* La2ZnIn (110) surface in P4/mmm, tetragonal, film thickness 8.0 Å: HSE12 (remark: doubtful: it includes the strain energy of another functional's geometry) surface energy 0.88 J/m^2
* ZrTi2VN4 in F222, neutral N vacancy (next to 3 Ti, 1 V and 2 Zr), 32-atom cell, from the pure elements: r2SCAN+rVV10 (remark: doubtful: it includes the strain energy of another functional's geometry) ΔE_f 3.21 eV
* Na5AsO4Te in P4/nmm, tetragonal: MACE-MPA-0+D3(BJ) (machine-learned potential) E_form -1.61 eV atom⁻¹
* Li2CaAg2As2 in R-3m, rhombohedral, neutral vacancy on the silver sublattice, 28-atom supercell: GGA-PBEsol near-Fermi-level density of states (DOS, window half-width ≈ 0.4 eV) 0.138 states/eV per atom